First-principles data

* stannite Cu₂ZnGeS₄ [I-42m, #121], (110) face: r2SCAN r²SCAN adsorption energy E_ads of molecularly adsorbed H₂ -0.09 eV
* CuZn₂GaS₄ [I-42m, #121], (102) face: r2SCAN r²SCAN adsorption energy E_ads of molecularly adsorbed H₂ -0.07 eV
* CaNb₂O₆ [P2₁/c, #14], (101) face: r2SCAN r²SCAN adsorption energy E_ads of molecularly adsorbed H₂ -0.15 eV
* Zr3AlN [Cmcm], (130) surface: r2SCAN r²SCAN adsorption energy E_ads of molecularly adsorbed H₂ -0.44 eV
* Tb3CuGeSe7 [P63], (10-10) surface: r2SCAN r²SCAN adsorption energy E_ads of molecularly adsorbed H₂ -0.21 eV
* Gd3GaO6 [Cmc21], (110) surface: r2SCAN r²SCAN adsorption energy E_ads of molecularly adsorbed H₂ -0.13 eV
* Ag₂CdSiTe₄ [I-4, #82], (110) face: r2SCAN r²SCAN adsorption energy E_ads of molecularly adsorbed H₂ -0.05 eV
* La3O3Se [C2/m], (001) surface: r2SCAN r²SCAN adsorption energy E_ads of molecularly adsorbed H₂ -0.09 eV
* La₂SnTe [C2/c, #15], (001) face: r2SCAN r²SCAN adsorption energy E_ads of molecularly adsorbed H₂ -0.16 eV
* Sc₅SbTe₄ [I4/m, #87], (110) face: r2SCAN r²SCAN adsorption energy E_ads of molecularly adsorbed H₂ -0.23 eV
* Zr3B4 [Immm], (001) surface: r2SCAN r²SCAN adsorption energy E_ads of molecularly adsorbed H₂ -0.14 eV
* orthorhombic CaFeO₃, (121) face: r2SCAN r²SCAN adsorption energy E_ads of molecularly adsorbed H₂ -0.09 eV